Calculated properties

Within r2SCAN+rVV10, the hexagonal Cd(10-11)/orthorhombic MgTi2O5(001) interface is found to have a minimum distance across the interface d_min of 2.36 Å and an interfacial dipole of 1.50 eV.

Within r2SCAN+rVV10, the D03 Fe3Al(111)/cubic SrF2(111) interface is found to have a minimum distance across the interface d_min of 2.01 Å and an interfacial dipole of 1.23 eV.

Within r2SCAN+rVV10, the hexagonal Nd(0001)/GaSe(0001) [P63/mmc] interface is found to have a minimum distance across the interface d_min of 3.05 Å and an interfacial dipole of -0.804 eV.

Within r2SCAN+rVV10, the fcc Ag(100)/trigonal La2O2S(0001) interface is found to have a minimum distance across the interface d_min of 2.38 Å and an interfacial dipole of 1.02 eV.

the rhombohedral SrSn2As2(0001)/rhombohedral MoS2(0001) interface was studied in r2SCAN+rVV10, where its minimum distance across the interface d_min equals 3.37 Å and its interfacial dipole equals -0.897 eV.

the fcc Cu(111)/P-AuBr(001) interface was studied in r2SCAN+rVV10, where its minimum distance across the interface d_min equals 2.84 Å and its interfacial dipole equals 0.427 eV.

Within r2SCAN+rVV10, the rutile IrO2(101)/monoclinic Al2O3(100) interface is found to have a minimum distance across the interface d_min of 1.81 Å and an interfacial dipole of 0.684 eV.

R-3m KTbS2(10-14) on P3221 SiO2(10-10) was studied in r2SCAN+rVV10, where its minimum distance across the interface d_min equals 2.10 Å and its interfacial dipole equals -1.77 eV.

Within r2SCAN+rVV10, the tetragonal CoPt(101)/antifluorite Na2Te(111) interface is found to have a minimum distance across the interface d_min of 2.83 Å and an interfacial dipole of 3.28 eV.

Within r2SCAN+rVV10, the fcc Au(110)/skutterudite IrAs3(110) interface, lattice match 3 is found to have a minimum distance across the interface d_min of 2.49 Å and an interfacial dipole of 0.490 eV.

Fm-3m Ag(110) on Pnma LaGaO3(100) was studied in r2SCAN+rVV10, where its minimum distance across the interface d_min equals 2.36 Å and its interfacial dipole equals 0.350 eV.

Within r2SCAN+rVV10, the cubic CoSi(110)/orthorhombic MoO3(100) interface is found to have a minimum distance across the interface d_min of 1.61 Å and an interfacial dipole of -1.34 eV.

Within r2SCAN+rVV10, the hexagonal Sr(0001)/tetragonal Cs2HgO2(001) interface is found to have a minimum distance across the interface d_min of 2.34 Å and an interfacial dipole of 2.65 eV.

the 4H-CdBr2(0001) [4H polytype]/cubic Si(111) interface was studied in r2SCAN+rVV10, where its minimum distance across the interface d_min equals 3.62 Å.

the fcc Al(110)/trigonal BaZnO2(01-12) interface was studied in r2SCAN+rVV10, where its minimum distance across the interface d_min equals 1.71 Å and its interfacial dipole equals 0.597 eV.

Pnma Co2Si(101) on Fm-3m Li2Se(111) was studied in r2SCAN+rVV10, where its minimum distance across the interface d_min equals 2.41 Å and its interfacial dipole equals 2.65 eV.

the orthorhombic ScGe(010)/cubic IrP3(110) interface was studied in r2SCAN+rVV10, where its minimum distance across the interface d_min equals 2.38 Å and its interfacial dipole equals -1.98 eV.

Within r2SCAN+rVV10, the tetragonal Sn(100)/α-Ge3N4(10-10) interface is found to have a minimum distance across the interface d_min of 2.07 Å and an interfacial dipole of -0.829 eV.

Within r2SCAN+rVV10, the cubic TiRu(110)/orthorhombic GeF2(011) interface is found to have a minimum distance across the interface d_min of 2.01 Å and an interfacial dipole of -0.0255 eV.

the tetragonal Hf3Te2(001)/corundum-type Mg4Nb2O9(0001) interface was studied in r2SCAN+rVV10, where its minimum distance across the interface d_min equals 3.03 Å and its interfacial dipole equals -0.145 eV.

the tetragonal ZrS(001)/cubic LiCl(100) interface, lattice match 2 was studied in r2SCAN+rVV10, where its minimum distance across the interface d_min equals 3.18 Å and its interfacial dipole equals 0.201 eV.

Within r2SCAN+rVV10, P42/mnm SnO2(110) on Pn-3m SiC2N4(100), fit 2 is found to have a minimum distance across the interface d_min of 1.65 Å.

the trigonal Ag2F(01-11)/defect chalcopyrite ZnIn2Te4(001) interface, lattice match 2 was studied in r2SCAN+rVV10, where its minimum distance across the interface d_min equals 2.11 Å and its interfacial dipole equals 0.0954 eV.

Within r2SCAN+rVV10, P63/mmc Sr(0001) on P41212 SiO2(101) is found to have a minimum distance across the interface d_min of 2.35 Å and an interfacial dipole of -2.86 eV.